Crystal & Space group & System & Theory & Remark & Energy of formation [eV per atom] & lab value \\
\hline
Hf3Ti3Al2 & P21/m & 2 + 2 superlattice & r2SCAN & - & -0.2 & - \\
InScTeSe & Pm & m/n superlattice, m = 2, n = 2 & PBEsol & - & -1.0 & - \\
LaYNi2Au & Amm2 & 1 + 1 superlattice & PBEsol & - & -0.6 & - \\
RhNiW & Amm2 & m/n superlattice, m = 1, n = 1 & PBEsol & - & -0.2 & - \\
HfCs2F4Br2 & C2/m & - & TM & doubtful: it includes the strain energy of another functional's geometry & -3.0 & - \\
RuGe & Pm-3m & - & LDA & - & -0.3 & - \\
RhLaBN & P4/nmm & - & TM & - & -1.2 & - \\
GeSe2 (germanium diselenide) & I-42d & - & PBEsol & - & -0.2 & GeSe2 (phase not stated): formation enthalpy -93.2 kJ/mol (298.15 K) \\
Al2Ni4Ru2C & P4/mmm & - & PET-OMat-S (machine-learned potential) & - & -0.3 & - \\
Zr2ScLaP4 & P2/m & m/n superlattice, m = 1, n = 1 & r2SCAN & - & -1.6 & - \\
Sr2LiAgIn4Sn2 & Aem2 & 2 + 2 superlattice & PBEsol & - & -0.4 & - \\
CuAu-type PtNi & - & - & PBEsol & - & -0.1 & Pt0.5Ni0.5 (alloy, Fm-3m): formation enthalpy -9.264 kJ/mol (298 K, solid solution, from solid Pt and Ni) \\
InScK2O4 & P-6m2 & m/n superlattice, m = 2, n = 2 & LDA & doubtful: it includes the strain energy of another functional's geometry & -2.7 & - \\
FeTa3 & Cmcm & - & HSE06 & - & 0.3 & - \\
Nb2CrRh & P4/mmm & - & RPA@r2SCAN & - & -0.2 & - \\
FeAlCu2S4 & I-4 & - & SevenNet-l3i5 (machine-learned potential) & - & -0.6 & - \\
Bi4Te2S & R-3m & - & rVV10 & - & -0.2 & - \\
AgCuP2N4 & P2221 & m/n superlattice, m = 2, n = 2 & PET-OMat-S+D3(BJ) (machine-learned potential) & - & -0.2 & - \\
Al3Ta4Si3 & P2/m & m/n superlattice, m = 1, n = 1 & PBEsol & - & -0.3 & - \\
BaSrS6 & Pc & 2 + 2 superlattice & LDA & doubtful: it includes the strain energy of another functional's geometry & -1.2 & - \\
InCuYTbC & Pmmm & m/n superlattice, m = 3, n = 3 & SevenNet-0 (machine-learned potential) & - & -0.3 & - \\
Zr3Pb & I4/mmm & - & RPA@r2SCAN & - & -0.2 & - \\
SnSiC & I-4m2 & - & vdW-DF2 & - & 0.7 & - \\
PtNiFeV & P4/mmm & m/n superlattice, m = 2, n = 2 & PBEsol & doubtful & -0.3 & - \\
AlRbP & C2/m & - & r2SCAN & - & -0.6 & - \\
ordered Zr0.5Ti0.5Ir3 & R-3m & m/n superlattice, m = 2, n = 2 & r2SCAN & - & -0.8 & - \\
antiperovskite Sc3InN & Pm-3m & - & MACE-MPA-0 (machine-learned potential) & - & -1.1 & - \\
Ta2CoAgCu4 & Pmm2 & 1 + 1 superlattice & r2SCAN & - & 0.2 & - \\
RuKCsI6 & F-43m & m/n superlattice, m = 1, n = 1 & SevenNet-l3i5 (machine-learned potential) & - & -0.9 & - \\
ZrPtSSe3 & Cm & - & rev-vdW-DF2 & - & -0.9 & - \\
PtGe2 (platinum digermanide) & Fm-3m & - & OFR2 & - & -0.3 & - \\
FeCoGaGe & P4/mmm & 2 + 2 superlattice & r2SCAN & doubtful: it includes the strain energy of another functional's geometry & 0.1 & - \\